First-principles data

Hf₄InSn [P4/mcc, #124], (101) slab, 6.5 Å thick film; DFT-PBEsol; density of electronic states g(E) within roughly 0.2 eV on either side of the Fermi level 1.008 states/eV per atom
ScZr₂Au₆ [C2/m, #12], (010) slab, 15.3 Å thick film; r2SCAN+SOC (remark: doubtful: it includes the strain energy of another functional's geometry); E_surf 1.04 J/m^2
B33 HfPt; optB88-vdW; density of electronic states g(E) within roughly 0.4 eV on either side of the Fermi level 0.488 states/eV per atom
Ti₂NbCo₆Pt₃ [Pm, #6], Fe_Pt (next to 8 Co, 2 Nb and 2 Ti), 1/6 substitution; DFT-r2SCAN (remark: doubtful: the cells may be in different spin or electronic states, so their differences needn't come from the stated change); substitutional energy -0.11 eV
VRuCoGa [F-43m, #216]; MACE-MPA-0 (machine-learned potential); Voigt–Reuss–Hill shear modulus 80.69 GPa; Hill-averaged Young's modulus 214.8 GPa; C11 273.1 GPa; C12 180.9 GPa; C44 117.4 GPa; isotropic Poisson ratio (VRH) 0.331
CaRuNiGa2 [I-4m2], (100) surface, 8.3 Å film; DFT-r2SCAN; density of electronic states g(E) within roughly 0.2 eV on either side of the Fermi level 0.511 states/eV per atom
HfPd₃Te₇Se [P3m1, #156], Pt_Pd (site 3 of 3), 1/9 substitution; DFT-PBEsol (remark: doubtful: it includes the strain energy of another functional's geometry); substitutional energy -0.08 eV
TiNbSi [P-62m], (10-10) surface, 5.9 Å film; DFT-HSE06 (remark: doubtful: it includes the strain energy of another functional's geometry); E_surf 2.80 J/m^2
SnGe₂Si₁₃ [P-42m, #111]; GW (G0W0@PBEsol); calculated widest DOS gap near the Fermi level E_F 0.720 eV; calculated energy gap between occupied and unoccupied states 0.720 eV
BaPt₄Si₄ [I4/m, #87], (100) slab, 12.7 Å thick film; DFT-r2SCAN (remark: doubtful); density of electronic states g(E) within roughly 0.2 eV on either side of the Fermi level 0.315 states/eV per atom
Ca₂Pd₃AuGa₄ [P-4m2, #115]; HISS; density of electronic states g(E) within roughly 0.4 eV on either side of the Fermi level 0.415 states/eV per atom
UNiGa₅ [P4/mmm, #123]; DFT-HSE06 (remark: not the ground state); density of electronic states g(E) within roughly 0.4 eV on either side of the Fermi level 0.317 states/eV per atom; spin polarization around the Fermi energy -7.87 %; maximum local spin moment 1.860 μ_B
Sc₂ZrAlC [P4/mmm, #123], B_C, 1/6 substitution; DFT (LDA) (remark: doubtful: it includes the strain energy of another functional's geometry); substitutional energy 1.42 eV
Ca8N4Se [I-4m2], neutral Se interstitial, 26-atom cell, from the pure elements; DFT-r2SCAN; formation energy -3.75 eV
Mo₂Ru₃Co₂ [P3m1, #156]; r2SCAN+rVV10; density of electronic states g(E) within roughly 0.4 eV on either side of the Fermi level 0.951 states/eV per atom; spin polarization around the Fermi energy -21.09 %; maximum local spin moment 2.004 μ_B
LaRhNP [P4/nmm, #129], (100) slab, 3.9 Å thick film; DFT-PBEsol; electron affinity χ 2.99 eV
Ni₂InSn [Pmm2, #25], neutral V_Sn (site 1 of 3), 24-atom supercell; BEEF-vdW; density of electronic states g(E) within roughly 0.4 eV on either side of the Fermi level 0.552 states/eV per atom
MgV₂Rh₃ [P4/mmm, #123]; DFT-PBEsol; formation enthalpy -0.40 eV/atom
TiSnTe₄ [Cmc2₁, #36]; rev-vdW-DF2; average volume per atom 29.9 Å^3/atom
TlF [Pmmn, #59], (010) slab, 13.3 Å thick film; DFT-HSE06; E_vac − E_VBM 6.20 eV
Tl2Pd3Se4 [Fmmm]; DFT-PBEsol (remark: without LO-TO splitting); top zone-centre optical mode 253 1/cm
MgAgBi [F-43m, #216], (110) slab, 11.7 Å thick film; HSEsol; density of electronic states g(E) within roughly 0.2 eV on either side of the Fermi level 0.102 states/eV per atom
TaSn₂S₄Se₂ [C2/m, #12], sheet, 2L; r2SCAN+D3(BJ); electron work function 5.44 eV
Cd₂STe [I-42d, #122]; DFT-HSE06; calculated band gap E_g 1.62 eV